| crystal | space group | theory | density of states within about 0.2 eV of the Fermi energy [states/eV per atom] | average band velocity magnitude at E_F [10⁵ m/s] |
|---|---|---|---|---|
| tetragonal TaNi2Cu | I4/mmm, no. 139 | LDA | 0.811 | 1.846 |